We ran r²SCAN on a Zn atom (with a share of the trapped electrons; neighbours O at 1.92, 1.95 and 2.41 Å; nearest metal Ga at 2.57 Å; 1.67 Å from the defect) at an O vacancy (charge 0; the missing O was bonded to 1 In, 2 Ga and 1 Zn; nearest metals Zn at 1.7 Å, Ga at 1.8 Å, Ga at 1.9 Å, In at 2.5 Å and Zn at 3.7 Å) in InGaZnO4 (amorphous, low density, 5.24 g/cm³) (remark: a learned potential made the glass) and found that its s-electron gain inside the atomic sphere vs. the same atom with no defect is 0.06.